First-principles data

- In4Na2I3Cl3 (space group C2): r2SCAN mean I–neighbor distance (6 nearest neighbors) 3.394 Å, mean Cl–neighbor distance (6 nearest neighbors) 3.154 Å
- GaNa4I3Cl2 (space group Cm): r2SCAN mean I–neighbor distance (6 nearest neighbors) 3.201 Å, mean Cl–neighbor distance (6 nearest neighbors) 2.979 Å
- In2NaKI2Br2 (space group P2/m): HSE06 mean I–neighbor distance (6 nearest neighbors) 3.388 Å, mean Br–neighbor distance (6 nearest neighbors) 3.385 Å
- InKRb2I4 (space group P2/m): HSE06 mean I–neighbor distance (6 nearest neighbors) 3.638 Å